Computed values

crystal, symmetry, functional, remark, formation energy [eV per atom]
Y3GaSe2, "Immm, orthorhombic", r2SCAN+rVV10, doubtful: it includes the strain energy of another functional's geometry, -1.7
ullmannite (NiSbS), -, PET-OMat-S (machine-learned potential), -, -0.3
ZrPt4Pd, "Cmcm, orthorhombic", GGA-PBEsol, -, -0.7
Y4AlCl5, "C2/m, monoclinic", AM05, doubtful: it includes the strain energy of another functional's geometry, -1.6